Simulation summary

| Crystal | Space group | System | Theory | Transition level above valence band (+1/0) [eV] | Transition level below conduction band (+1/0) [eV] | Transition level above valence band (0/-1) [eV] | Transition level below conduction band (0/-1) [eV] |
|---|---|---|---|---|---|---|---|
| PtO2N2 | R-3m | interstitial H | DD-RSH-CAM | 2.95 | 1.80 | 3.57 | 1.19 |